Simulation summary

We ran r²SCAN+rVV10 with HSE06 band edges on the Ir(111)–YF3(111) (β-YF3 type) interface and found that its electron barrier is 4.79 eV. We ran r2SCAN on the a-SiO2/NbRu interface (remark: a learned potential made the glass) and found that its effective work function is 4.114 eV and its work function of the parted electrode is 3.992 eV. When cubic PbSe(100) on top of tetragonal InGaAs2(100) [zincblende (110)] is calculated with r²SCAN+rVV10, the work of separation is 0.41 J/m², the shortest distance across is 2.85 Å and the interface dipole is -0.45 eV. We ran a dielectric-dependent hybrid + spin-orbit coupling on KTaO3/CaSnO3 on KNbO3(001) and found that its hole barrier from the first layer into the second is 0.619 eV, its computed first layer's gap is 3.755 eV and its computed second layer's gap is 4.792 eV.